compound; space group; case; functional; remark; result
MoPd2Au2 intermetallic; P-3m1, #164; -; GW (G₀W₀@PBEsol); -; calculated band-gap energy 0.00 eV
Hg2SnGeAs4; I-42m; -; GGA-PBEsol; -; compression modulus 58 GPa
Pb7S2Se2Te3; R-3m, #166; -; r2SCAN+rVV10; -; calculated direct band gap 0.793 eV
InAsS3Se; P1, #1; -; r²SCAN; -; V/N 27.4 A^3/atom
AuAlS2; Pccm; -; LDA (VWN); -; calculated band-gap energy 1.19 eV
ZrGa2Si; P4/mmm; -; PET-MAD-S 1.6 (machine-learned potential); -; ΔHf -0.38 eV atom⁻¹
Ir2CoNi intermetallic; C2/m, #12; ε_[100] = +0.75%, uniaxial; r²SCAN; -; V/N 12.9 A^3/atom
In4NSb3; Pmm2, #25; -; HSE; -; max. Γ phonon freq. (computed cell) 486.1 cm⁻¹
AlB2-type TaB2; P6/mmm; +2.4% biaxial strain in the (10-10) plane; BEEF-vdW; -; softest optical mode frequency at q = 0 (negative if unstable) 335.4 cm⁻¹
L12 Fe3Pt; Pm-3m, #221; -; GGA-PBEsol; without LO-TO splitting; highest optical phonon frequency at Γ 291 cm⁻¹
cadmium zinc sulfide CdZnS2; P-4m2, #115; ε_[001] = +0.8%, uniaxial; MS1; -; V/N 22.6 A^3/atom
V4GaC2As; P-6m2; -; LDA; -; N(E) within ~0.2 eV of EF 0.555 states/eV per atom
Cd3Zn3S2Te4; Cm; +0.5% biaxial strain in the (001) plane; HSE; -; "calculated direct band gap 1.051 eV; E_strained − E_unstrained 0.407 meV atom⁻¹; mean in-plane normal stress in the tension-positive convention 0.450 GPa"
Pb2AlTaO6; Fm-3m; at 1.5 GPa; r²SCAN; -; softest optical mode frequency at q = 0 (negative if unstable) 37.62 cm⁻¹
SrGe2Br3Cl3; Cm, #8; -; HSE; doubtful: it includes the strain energy of another functional's geometry; mixing enthalpy with respect to C2/m SrGe2Br6 and C2/m SrGe2Cl6 3.473 meV atom⁻¹
Ta2TiGeSi5; C2, #5; -; LDA; doubtful: it includes the strain energy of another functional's geometry; ΔHf -0.57 eV atom⁻¹
L12 Pt3Ag; -; +2.4% biaxial strain parallel to (001); HSE; without LO-TO splitting; highest optical phonon frequency at Γ 201 cm⁻¹
indium bismuth arsenide In2BiAs; I-42d, #122; -; GGA-PBEsol; -; "isotropic shear modulus μ (Hill approximation) 19.42 GPa; Hill Young's modulus EH 50.83 GPa; C11 61.73 GPa; C12 35.51 GPa; C13 36.01 GPa; C33 60.57 GPa"
Li2AcAlTe3S; Cm; -; MACE-MPA-0 (machine-learned potential); -; ΔHf -1.17 eV atom⁻¹
titanium vanadium silicide TiVSi2; P2/m, #10; -; HSE; -; "N(E) within ~0.2 eV of EF 0.371 states/eV per atom; mean Fermi speed 5.803 10⁵ m/s"
Ca2ZrGeN4; P2/m, #10; under an applied pressure of 4 GPa; HISS; -; calculated band-gap energy 2.30 eV
vanadium molybdenum oxide V2MoO8; Cmm2, #35; ε_[100] = +1%, uniaxial; DD-r2SCANH; -; calculated band-gap energy 2.57 eV
TaPt2; Cmcm; -; PBEsol+SOC; -; N(E) within ~0.2 eV of EF 0.438 states/eV per atom
VCo; Cmmm; -; GGA-PBEsol; -; "N(E) within ~0.4 eV of EF 1.184 states/eV per atom; max. Γ phonon freq. (computed cell) 296.6 cm⁻¹"
Ta2GaC; R3m; -; MACE-MPA-0 (machine-learned potential); -; compression modulus 195 GPa
Mg2Hg4Se5S; Cm; -0.75% biaxial strain in the (100) plane; r2SCAN+D4; -; calculated band-gap energy 0.73 eV
PtPdSn4 intermetallic; P4/mmm, #123; -; HISS; without LO-TO splitting; highest optical phonon frequency at Γ 173 cm⁻¹
TaAu intermetallic; P4/nmm, #129; -; HSE; -; mean Fermi speed 5.537 10⁵ m/s
K2HfTeO6; Fm-3m, #225; ε_[001] = -2.4%, uniaxial; r²SCAN; without LO-TO splitting; highest optical phonon frequency at Γ 886 cm⁻¹
hafnium titanium phosphide HfTi3P2; I4mm, #107; -; HSE; without LO-TO splitting; highest optical phonon frequency at Γ 419 cm⁻¹
GaAl3N2P2; Pm; -; r²SCAN; -; conduction-band effective mass 0.26 m_0
HfZrS2Se2; Cm; +3% uniaxial strain along [010]; PET-MAD-S 1.6+D3(BJ) (machine-learned potential); -; softest optical mode frequency at q = 0 (negative if unstable) 61.12 cm⁻¹